rVV10 gives Be₃Mg₂S₂Se₃ (R3m) (remark: doubtful: it includes the strain energy of another functional's geometry) an energy of formation of -1.02 eV/atom. r2SCAN meta-GGA gives CoNi₃Si₈ (Cmmm) a density of states within about 0.4 eV of the Fermi level of 0.163 states/eV per atom. WC gives KPSn (P3m1) a hole mass (harmonic mean over directions) of 0.432 m_e. rVV10 gives S₂Se₄V₃ (P-3m1) a lowest optical phonon at the zone centre (negative if imaginary) of 22.93 cm⁻¹.